Within r2SCAN+D3(BJ)-ATM, Hg1 Li2 Se4 Si1 in I4̄2m is found to have an ε(0) of 11.3. Within HSE06, RhAuAg4 in Pmmm (remark: without LO-TO splitting) is found to have a top zone-centre optical mode of 171 cm^-1. Within PET-OMAD-S (machine-learned potential), Ga2 Li2 S3 Se1 in C2 is found to have a VRH shear modulus G of 19.94 GPa, a Hill-averaged Young's modulus of 51.82 GPa, a polycrystalline Poisson's ratio ν (Hill average) of 0.300, a polycrystalline longitudinal elastic wave velocity v_l of 4.573 km/s, a transverse sound velocity v_t of the polycrystalline aggregate of 2.446 km/s and a θ_D^el of 297.4 K. Within LDA, In2 Rh1 Y1 in Cmcm is found to have a D(E) averaged from about 0.2 eV below to about 0.2 eV above E_F of 0.530 states/eV per atom. Within r2SCAN, Ag1 P1 Pd1 in F4̄3m is found to have a λ_e-ph of 0.712 and a mean free path of electrons at room temperature of 4.031 nm. Within HSE06, Hf1 Ni2 Si3 in P4̄m2 is found to have a D(E) averaged from about 0.2 eV below to about 0.2 eV above E_F of 0.240 states/eV per atom, a VRH shear modulus G of 48.94 GPa, a Hill-averaged Young's modulus of 133.1 GPa, an elastic constant C11 of 277.1 GPa, an elastic constant C12 of 85.95 GPa and an elastic constant C13 of 112.0 GPa. C1 Ga3 Ge1 N3 in Pm was studied in DD-r2SCANH, where its calculated band gap equals 3.63 eV. Within PBEsol, H6 In1 Ru1 Tl1 in P312 is found to have a m_e* of 0.53 m_e.